Crystal & System & Functional & Remark & Antisite-induced change in W_sep per atom, Rice–Wang thermodynamic model, antisite on the Al3Sc fracture surface (negative if embrittling) [eV] \\
\hline
scandium substituting for aluminum at the coincidence interface of Al3Sc(111) with N-terminated wurtzite-type AlN(000-1) & antisite areal density 1/1.16 nm⁻², 4:13 coincidence-site supercell, twisted by 13.9°, with 3.2% and 3.2% strain on AlN & DFT-PBEsol & the same calculation in r2SCAN missed its lab check; an idealized interface, with no sites tried inside the AlN; the conductor would break within itself first; the fracture surfaces are metastable & 0.37 \\